Computed values

HSE predicts that La5Ag4Sn [P4/mmm] (+2.25% shear strain between [110] and [001]) has a density of states within about 0.2 eV of the Fermi level of 0.752 states/eV per atom. HSE gives Fe4PtPd3 [P4/mmm, tetragonal] (lattice parameters set to Fe4CoPd3 values) a density of states within about 0.2 eV of the Fermi level of 0.419 states/eV per atom, a spin polarisation near the Fermi level of -58.89 % and a largest spin moment on one atom of 3.466 μB.